Formula & Symmetry & System & Theory & Result \\
\hline
Cu$_2$Mo$_2$NiRu$_3$ & C222 & keeping the Ru$_3$Co$_2$NiCu$_2$ lattice & DFT-PBEsol & mean density of states in a window of roughly ±0.2 eV centred on E$_F$ 0.877 states/eV per atom \\
α-AsGaO$_4$ & P3$_1$21 & - & DFT-PBE & calculated E$_g$ (direct) 3.124 eV \\
O$_2$Sn & P6$_2$22 & - & DFT-PBEsol & lowest zone-center optical phonon frequency (negative if imaginary) -93.80 cm⁻¹ \\
CuTa & Pm$\bar{3}$m & starting from the CsCl-type structure & DFT-r2SCAN & heat of formation 0.20 eV atom⁻¹ \\